Calculated properties

Task: estimate the HSE06-D3(BJ) on r2SCAN+rVV10 geometries result for a single He atom on a freestanding h-BN monolayer with one N vacancy (TS geometry for translocation, relaxed defect not the same on both sides, one termed the upper side).
Answer: total spin magnetic moment 1 μ_B and theoretical E_gap(Γ) for a sheet supercell of 71 atoms 2.41 eV

Task: estimate the HSE06 result for an O vacancy with added S near the interface of amorphous Al2O3 on amorphous In3GaZn2O8 (0.4 Å into the amorphous In3GaZn2O8 from interface 1) (remark: one site in one model).
Answer: net spin moment, q = +2 0.00 μ_B, closest-neighbor bond length of the S atom, to O, charge state +2 1.66 Å and IAO charge of the S atom, charge state +2 -0.07 e